Calculated properties

Q: What does PET-OMat-S (machine-learned potential) give for NbZrSiGe (Pmm2)?
A: The atomic volume is 17.7 Å³/atom.

Q: What does PBE+U give for PbAg2Eu2 (P42/mnm)?
A: The heat of formation is -0.36 eV per atom.

Task: estimate the PBE+U result for magnesioferrite (Fe2MgO4) (remark: not the ground state).
Answer: maximum local spin moment 4.319 μ_B
As measured, it has an ordered moment of 3.89 μB (spinel, for Fe, Fe3+ on tetrahedral A site, 14 mol% Mg on A sites, neutron diffraction).

Q: What does PBE give for ordered HfSn0.5Si0.5O4 (Cmm2) (+0.75% (010) biaxial strain)?
A: The electron effective mass m* is 0.43 m0.

Q: What does LDA give for InGaPSb (Pmm2)?
A: The lowest zone-center optical phonon frequency (negative if imaginary) is 51.48 cm⁻¹.

Task: estimate the rVV10 result for GeBi2Sb2S7 (P3m1).
Answer: harmonic average of the effective mass of holes over crystal directions 0.405 m0

Task: estimate the PBEsol result for SnSi5 (Imm2) (-3% (001) biaxial strain).
Answer: cell length a 3.846 Å, cell length b 11.54 Å, c 5.768 Å, mass per unit volume 3.364 g/cm³, mean nearest-neighbor separation 2.359 Å and distance from tin to the closest atom in its first coordination shell 2.533 Å

Task: estimate the PBEsol result for ZnCo3F8 (P2/m) (+3% [010] uniaxial strain).
Answer: maximum local spin moment 2.629 μ_B

Task: estimate the PBE0 result for marcasite FeS2 (Pnnm) (uniaxial strain ∥ [001]: +1.6%, transverse dimensions constant).
Answer: calculated energy gap 2.81 eV

Q: What does PBEsol give for Pt3CoSi4 (Pm)?
A: The N(E) within ~0.2 eV of EF is 0.264 states/eV per atom.

Q: What does LDA give for SrLa2HfO6 (P21/c)?
A: The calculated direct gap Eg,dir is 4.514 eV.

Task: estimate the GFN1-xTB (tight binding) result for ordered Sn0.25Si1.25Ge0.5C (P3m1).
Answer: N(E) within ~0.4 eV of EF 0.123 states/eV per atom